r2SCAN gives the (10-11) surface of Ca4Pd2Au in R-3m (12.7 Å film) an avg. NN distance r_NN of 2.922 angstrom, a vertical distance between the film's topmost and bottommost nuclei of 11.76 angstrom and a shortest nearest-neighbor distance of 2.786 angstrom.
PBEsol predicts that a (11-20)-oriented film of Rb4BeP2 (film thickness ~9 Å, plane indexed on the ordered lattice, Cd replacing the outermost Be atoms) has an avg. NN distance r_NN of 2.820 angstrom, a height difference Δz between the highest and lowest atoms of 6.195 angstrom and a nearest-neighbour distance from a substitution site to the rest of the slab of 2.374 angstrom.
PBEsol predicts that the (11-20) face of CoPdNi4 in P3m1 (d_slab = 3.8 Å) has an avg. NN distance r_NN of 2.343 angstrom, a vertical distance between the film's topmost and bottommost nuclei of 2.792 angstrom and a shortest nearest-neighbor distance of 2.193 angstrom.
PBEsol predicts that a (100)-oriented film of CaRuCuSi2 (around 8 angstroms thick, outermost calcium swapped out for magnesium) has an avg. NN distance r_NN of 2.438 angstrom, a height difference Δz between the highest and lowest atoms of 6.101 angstrom and a nearest-neighbour distance from a substitution site to the rest of the slab of 2.843 angstrom.